Crystal; Symmetry; Case; Functional; Remark; Result
beta-CoGa; -; cadmium at the gallium position, 1 in 16; DFT (r2SCAN); doubtful: it includes the strain energy of another functional's geometry; ΔE_sub 1.47 eV
orthorhombic AgCrTiS₄; I2₁2₁2₁; tantalum at the titanium position, 1 in 4; PBEsol+DMFT; -; "maximum long-time d-shell magnetic moment in the paramagnetic phase 3.163 μB; largest instantaneous d-shell moment m_inst 3.373 μB"